Calculated properties

Task: estimate the DFT (HSE06) result for Na2MnGeO4 (Pc) (start: HSE06).
Answer: HSE06 band gap before the G0W0 quasiparticle correction 3.37 eV

Q: What does DFT (HSE06) give for double perovskite Ba2MnWO6 (start: HSE06)?
A: The HSE06 band gap before the G0W0 quasiparticle correction is 3.27 eV.

Q: What does DFT (HSE06) give for K2NiF4-type Rb2MnF4 (start: HSE06)?
A: The HSE06 band gap before the G0W0 quasiparticle correction is 4.95 eV.

Task: estimate the DFT (HSE06) result for Na2MnSe2 (Ibam, orthorhombic) (start: HSE06).
Answer: HSE06 band gap before the G0W0 quasiparticle correction 2.98 eV